PtCu3 in P63/mmc, (0001) surface, 8.4 Å film
functional: MACE-MPA-0 (machine-learned potential)
surface energy per unit area: 1.27 J/m²

(100)-oriented Au₃Mn surface in I4/mmm, film thickness 4.0 Å
functional: HSE
remark: doubtful: it includes the strain energy of another functional's geometry
surface energy per unit area: 1.06 J/m²

(101̄0)-oriented Ni₃Ta₂Ge surface in P6₃/mmc, film thickness 4.2 Å
functional: HSE
remark: doubtful: it includes the strain energy of another functional's geometry
surface energy per unit area: 2.56 J/m²

Sc2NO in C2/c, (001) surface, 8.9 Å film
functional: HISS
remark: doubtful: it includes the strain energy of another functional's geometry
surface energy per unit area: 1.40 J/m²

(001)-oriented V₂Ta₂C₃ surface in C2/m, film thickness 14.9 Å
functional: r²SCAN
surface energy per unit area: 2.41 J/m²

(110)-oriented Ta₂NbV₂C₅ surface in I4/mmm, film thickness 8.7 Å
functional: PET-OMat-S (machine-learned potential)
surface energy per unit area: 1.01 J/m²

(001)-oriented SnFe₈ surface in I4/mmm, film thickness 5.3 Å
functional: r²SCAN
surface energy per unit area: 2.01 J/m²

(110)-oriented Ga₂CuPd₃ surface in P4/mmm, film thickness 8.8 Å
functional: r²SCAN
surface energy per unit area: 1.04 J/m²

Zr5Ag in P4/mmm, (101) surface, 9.2 Å film
functional: PET-OMat-S (machine-learned potential)
surface energy per unit area: 1.63 J/m²

(100)-oriented MgCaGe surface in Pnma, film thickness 14.8 Å
functional: HSE03+SOC
surface energy per unit area: 0.84 J/m²

(100)-oriented AgCs₃F₄ surface in Immm, film thickness 10.1 Å
functional: HISS
remark: doubtful: it includes the strain energy of another functional's geometry
surface energy per unit area: 0.27 J/m²

(001)-oriented TiBaO₃ surface in C2/m, film thickness 6.0 Å
functional: rigid-ion Morse (force field)
surface energy per unit area: 0.88 J/m²

(010)-oriented CuAuF₆ surface in P2₁/c, film thickness 11.0 Å
functional: HSE
remark: doubtful: it includes the strain energy of another functional's geometry
surface energy per unit area: 0.08 J/m²

(110)-oriented InRu₄Sc₅ surface in P4/mmm, film thickness 9.1 Å
functional: mBEEF
remark: doubtful: it includes the strain energy of another functional's geometry
surface energy per unit area: 1.80 J/m²

(001)-oriented InRh₂Ta₂ surface in I4/mmm, film thickness 8.4 Å
functional: r2SCAN+SOC
remark: doubtful: it includes the strain energy of another functional's geometry
surface energy per unit area: 3.84 J/m²

ScGe in Pnma, (001) surface, 8.1 Å film
functional: HSE
remark: doubtful: it includes the strain energy of another functional's geometry
surface energy per unit area: 1.73 J/m²